{"formula": "Ge1 La4 S2 Sb1", "sg": "P2/m", "xc": "r2SCAN+rVV10", "volume [Å³/atom]": 29}